Simulation summary

When rhodium at an interstitial site in 4H-SiC in P6$_3$mc (net spin moment: 0 μB for charge +3, 1 μB for charge +2) is calculated with HSE, the mass-weighted lattice relaxation ΔQ between the +3 and +2 charge states is 0.95 amu^½ Å and the largest atomic displacement between the +3 and +2 charge states is 0.10 Å.
When a Sn atom (in C6H18N3Sn; bonded to 3 N, and to Si of the surface) of the adsorbed product of the step Si-H* + Sn(NMe2)4 → Si-Sn(NMe2)3* + HNMe2 on (2×1)-reconstructed Si(100) surface with each dimer atom capped by one H (coverage 0.85 × 10¹⁴ cm⁻²) is calculated with r2SCAN ΔSCF on r2SCAN+rVV10 geometries (remark: its lab check passed, but had no case like this; its calibration, in a metal, may not carry over; the product may have lower forms), the Sn 3d5/2 binding energy (referenced to the vacuum level of the adsorbate-free surface, calibrated to one measured line) is 490.18 eV.
When the reaction Ta(CH$_3$)$_3$Cl$_2$* + AlI$_3$* → Ta(CH$_3$)$_3$Cl* + AlClI$_3$* on the Al-terminated Al$_3$Ta(110) surface is calculated with r2SCAN+rVV10//rev-vdW-DF2 (remark: the same calculation in rev-vdW-DF2 missed its lab check; an adsorbed state has a lower form, perhaps behind a barrier; no saddle was found on the path; further bonds break past the saddle), the energy of the highest point on the proposed path relative to the reactants adsorbed separately is 0.72 eV.
We ran r2SCAN+rVV10 on S substituting for Si at the coincidence interface of C54 TiSi2(001) with two sheets of graphene (one solute atom per 0.59 nm², matched at 1:4 surface cells, rotated by 0.1°, graphene strained by -2.8% and -3.4%, with a the shortest axis and c the longest) (remark: the same calculation in r2SCAN missed its lab check; an idealized interface, with no sites tried inside the graphene) and found that its solute-induced change in the work of separation per solute atom in the Rice-Wang model, solute on the TiSi$_2$ side after fracture (negative = embrittling) is -0.15 eV and its areal change in work of separation caused by the solute (negative if embrittling), solute on the TiSi$_2$ fracture surface is -0.04 J m⁻².
We ran rev-vdW-DF2 + harmonic transition-state theory on N in-diffusion at Si-terminated C54 TiSi$_2$(111) (axes a < b < c, 1.5 N atoms/nm², from its most stable site on the surface to that up to 2.15 Å deep) (remark: not checked against measurements; the clean surface is partly reconstructed) and found that its common logarithm of the first-order rate constant (s⁻¹) at 200 °C is 0.5, its common logarithm of the first-order rate constant (s⁻¹) at 300 °C is 2.7 and its common logarithm of the first-order rate constant (s⁻¹) at 400 °C is 4.2.
We ran r²SCAN on a missing silicon atom paired with arsenic on the silicon site in B31 NiSi (in the lowest-energy configuration along its migration path) (remark: not checked against measurements) and found that its defect relaxation volume is -0.9 Å³.
We ran r2SCAN with HSE06 band edges on arsenic at an interstitial site in Al$_7$BN$_8$ in Cm (ordered compound, μ$_i$ set to the pure elements) (remark: a lower state may be missing; not checked against measurements) and found that its formation energy (E$_F$ = E$_g$/2) is 5.70 eV and its most stable charge state with the Fermi level at midgap is 1 e.
When a free-standing rutile (P42/mnm) TiO$_2$(100) slab with 6 cation layers (2×2 supercell, 3 × (NH substituted for O) per 54 Å² cell on each surface) is calculated with r2SCAN+rVV10 (remark: not checked against measurements; sensitive to the arrangement of H), the average cation–NH bond length for NH coordinated to 2 cations on the lower-vacuum-level face is 1.93 Å, the mean net charge per NH from Bader analysis (bound to 2 cations, lower-vacuum-level face) is -0.99 e, the average cation–NH$_2$ bond length for NH$_2$ coordinated to 2 cations on the lower-vacuum-level face is 2.11 Å, the mean net charge per NH$_2$ from Bader analysis (bound to 2 cations, lower-vacuum-level face) is -0.55 e, the mean d(M–O_2c) on the lower-E$_{vac}$ face is 1.85 Å and the average net charge from Bader partitioning for oxygen bonded to 2 cations at the surface with the lower vacuum energy level is -1.09 e.
When an O atom (bonded to 4 In at 2.10 to 2.25 Å) in amorphous phase of In-Ga-Zn-O with 10:1:1 cation stoichiometry (non-defective cell, melt-quench realization 2) is calculated with LAK on r2SCAN geometries (remark: such values missed their lab check; a learned potential made the glass), the NQCC C_Q for ¹⁷O is 1.85 MHz.
When the gas-phase protolysis Ru(C2H5)Cp(CO)2 + HCl → RuCpCl(CO)2 + C2H6 is calculated with transition-state theory with Eckart tunneling on r2SCAN-D4//ωB97X-D3(BJ) (remark: the same calculation in ωB97M-V missed its lab check on rates; one step's saddle wasn't found in DFT), the log10 of the bimolecular rate constant in cm³/(molecule·s) at 100 °C (high-pressure limit) is -23.8, the log10 of the bimolecular rate constant in cm³/(molecule·s) at 200 °C (high-pressure limit) is -21.7, the log10 of the bimolecular rate constant in cm³/(molecule·s) at 300 °C (high-pressure limit) is -20.2 and the log10 of the bimolecular rate constant in cm³/(molecule·s) at 400 °C (high-pressure limit) is -19.2.
When the second intermediate in the aqueous cleavage of the Si-Si bond of Si(SiH3)(OH)2-SiH3 (a cluster model of silicon) by HF2⁻ (3 further explicit waters, etchant at 1 mol/L, associative path; at this point: with the bond broken and a new group on the center) is calculated with ωB97M-V/SMD//B3LYP-D4, the IAO atomic charge at the Si centre is 1.57 e, the q$_{IAO}$(leaving Si) is -0.26 e and the WBI of the newly formed Si–F bond is 0.60.
We ran HSE on an O vacancy holding two H (charge +1; as two H on metals; the missing O was bonded to 4 Zn; nearest metals Zn at 1.7 Å, Zn at 2.0 Å, Zn at 2.5 Å, Zn at 3.2 Å and Zn at 3.5 Å) in a-In-Zn-O (cation ratio In:Zn = 1:3) (remark: not checked against measurements; a learned potential made the glass; the structure isn't a minimum in HSE06) and found that its E$_q$ − ½(E_(q−1) + E_(q+1)) (> 0: charge state q never stable) is 2.54 eV.